Calculated properties

Calculations on the band of the bend of GeH bonded to Ge and two Si (2 modes per cell) at the reacting site after the step PH3(g) → PH2* + H* (at the two atoms of one dimer (bare Ge and bare Ge)) on bare Si(001)-2×1 (2.4 nm² cell) with DFT (PBEsol) (remark: not checked against measurements; the product may have lower forms; rough, from few k-points) yield a per-cell infrared absorption intensity summed over x and y in the surface plane of 850 km/mol. With rev-vdW-DF2, we obtain for the band of the bend of OH bonded to Si (mixed with the motion of the slab's own bonds; the lower in wavenumber of 2 such; one mode per cell) at the reacting site after the step O-H* + SiH2I2 → O-SiH2I* + HI on α-cristobalite SiO2(101) with 4.9 single silanols per nm² (1.6 nm² cell) (remark: not checked against measurements; the product may have lower forms; less sure, as it couples to atoms that were held) a surface-normal component of the infrared intensity per cell of 3.0 km/mol. With DFT (PBEsol), we obtain for the band of the symmetric Si-Cl stretch of Cl bonded to Si (mixed with the Si-Si stretch of SiH bonded to two Cl and Si; one mode per cell) at the reacting site after the step SiH2Cl2(g) → SiHCl2* + H* (at the two atoms of one dimer (bare Si and bare Si)) on clean Si0.75Ge0.25(001)-2×1 (2.4 nm² cell) (remark: not checked against measurements; the product may have lower forms) a surface-normal component of the infrared intensity per cell of 24 km/mol. Calculations on the band of the bend of SiH bonded to three Ge (mixed with the bend of SiH bonded to two Ge and Si; 2 modes per cell) at the reacting site before the step Si-H* + Hf(NMe2)4 → Si-Hf(NMe2)3* + HNMe2 on Si0.5Ge0.5(100)-(2×1), with one H on each dimer atom (1.2 nm² cell) with rev-vdW-DF2 (remark: not checked against measurements; one random arrangement of the alloy) yield a surface-normal component of the infrared intensity per cell of 0.1 km/mol. With r2SCAN+rVV10, we obtain for the band of the O-H stretch of hydrogen-bonded OH bonded to two Al (2 modes per cell) at the reacting site before the step O-H* + HfCl4 → O-HfCl3* + HCl on hydroxylated α-Al2O3(0001), with 15.3 bridging OH per nm² (1.4 nm² cell) (remark: not checked against measurements) a surface-normal component of the infrared intensity per cell of 0.5 km/mol. Calculations on the band of the wag of NH2 bonded to Hf and Si (mixed with the twist of NH2 bonded to Hf and Si; the higher in wavenumber of 2 such; one mode per cell) at the reacting site after the step N-HfCl3* + NH3 → N-HfCl2(NH2)* + HCl (earlier: HfCl4 binds at N-H and loses Cl as HCl) on β-phase Si$_{3}$N$_{4}$ (0001) surface with areal densities of 6.0 NH$_{2}$/nm² and 6.0 NH/nm² (1.5 nm² cell) with DFT (PBEsol) (remark: not checked against measurements; the product may have lower forms) yield a surface-normal component of the infrared intensity per cell of 17 km/mol. With DFT (PBEsol), we obtain for the band of the skeletal bend at Mo bonded to five C and O (mixed with the skeletal bend at O bonded to C and Hf; skeletal bend at C bonded to Mo and O; the 3rd highest in wavenumber of 3 such; one mode per cell) at the reacting site after the step Mo(CO)6 → Mo(CO)5* + CO on HfO$_{2}$($\bar{1}$11) (monoclinic, hydroxylated, terminal OH 2.3/nm², bridging OH 2.3/nm²) (1.3 nm² cell) (remark: not checked against measurements; the product may have lower forms) a surface-normal component of the infrared intensity per cell of 6.4 km/mol. With rev-vdW-DF2, we obtain for the band of the bend of OH bonded to two Zr (the higher in wavenumber of 2 such; 5 modes per cell) at the reacting site before the step O-H* + HfCl4 → O-HfCl3* + HCl on ($\bar{1}$11) facet of monoclinic ZrO$_{2}$ hydroxylated to 4.5 bridging OH sites per nm² (1.3 nm² cell) (remark: not checked against measurements) a surface-normal component of the infrared intensity per cell of 56 km/mol. Calculations on the band of the umbrella of SiH3 bonded to Si (one mode per cell) at the reacting site after the step Si2H6(g) → Si2H5* + H* (at neighbouring atoms of two dimers in one row (bare Ge and bare Ge)) on clean Ge(001)-2×1 (2.6 nm² cell) with DFT (PBEsol) (remark: not checked against measurements; the product may have lower forms) yield a surface-normal component of the infrared intensity per cell of 0.9 km/mol.